DFT results

| formula | system | theory | remark | result |
|---|---|---|---|---|
| rearrangement cyclo[C(CH$_{3}$)N(CH$_{3}$)SiHN(CH$_{3}$)]* → SiHN(C(CH$_{3}$)(NCH$_{3}$))(CH$_{3}$)* on Ni (111) | - | r²SCAN+rVV10//rev-vdW-DF2 | not checked against measurements | reaction energy (each species adsorbed separately) -0.55 eV |
| hydroxylated wurtzite ZnO(0001), with 5.6 bridging OH per nm² | F atom (bonded to 2 Zn of the surface) of reacted NF3 (split into NO (with O from the slab, on O) and 3 × F (on Zn)), coverage 0.92 per nm² | r²SCAN ΔSCF on r²SCAN+rVV10 geometries | not checked against measurements; the slab has an unscreened polarization field; other products may be lower | core-level F 1s binding-energy shift (relative to F bonded to N in gaseous NF3) -8.17 eV; initial-state part of the F 1s shift (relative to F bonded to N in gaseous NF3) -5.96 eV; final-state (screening) part of the F 1s shift (relative to F bonded to N in gaseous NF3) -2.21 eV |
| a free-standing (110) film of 4 cation layers cut from non-polar orthorhombic (Pbcn) ZrO2 | indexed on a 5.0 × 5.6 × 5.2 Å cell, with 3 H2O taken up on each face per 39 Å² cell | one-shot HSE06 on r²SCAN+rVV10 orbitals and geometries | the same calculation in r2SCAN+rVV10 missed its lab check; the Pbcn crystal isn't quite a minimum; the bare film is only metastable; it may have no barrier to the lower form; only metastable | energy change from the bare film (per H2O taken up, negative if favorable) -1.327 eV |
| α-cristobalite SiO$_{2}$(101) surface with 4.9 single silanol groups/nm² | reaction O-B(OEt)2* + H2O → O-B(OH)(OEt)* + EtOH (co-reactant's ligand exchange; following O-H* + B(OEt)3 → O-B(OEt)2* + EtOH; the grafted B is bonded to one O of the surface), simulation cell of area 1.63 nm² | r²SCAN+rVV10 | - | B-O distance at the transition state (a bond that the reaction forms) 1.55 Å; H-O distance at the transition state (a bond that the reaction forms, shorter of two) 1.13 Å; H-O distance at the transition state (a bond that the reaction forms, longer of two) 1.30 Å; O-H distance at the transition state (a bond that the reaction breaks, shorter of two) 1.13 Å; O-H distance at the transition state (a bond that the reaction breaks, longer of two) 1.32 Å; B-O distance at the transition state (a bond that the reaction breaks) 1.59 Å |